Simulation summary

Compound  System  Method  Remark  Result
bare GaAs(110) surface  surface As atom (bonded to 3 Ga and As; 0.2 Å below the adsorbate-free surface's top heavy atom) beside reacted SF6 (split into F3S (with no bond to the surface) and 3 × F (on Ga)), surface concentration Γ = 0.74 nm⁻²  PBEsol ΔSCF on r²SCAN+rVV10 geometries  its lab check passed, but had no case like this; its calibration, in a metal, may not carry over; other products may be lower  As 3d5/2 core-level binding energy (CLBE, from the surface's pre-adsorption vacuum level, aligned to one measured peak) 46.01 eV
bare Cu(111) surface  As atom (bonded to 2 H and C, and to Cu of the surface) of intact adsorbed AsH2(tBu), surface concentration Γ = 1.14 nm⁻²  RPBE ΔSCF on r²SCAN+rVV10 geometries  its lab check passed, but had no case like this; its calibration, in a metal, may not carry over  As 3d5/2 binding energy (referenced to the Fermi level, calibrated to one measured line) 42.45 eV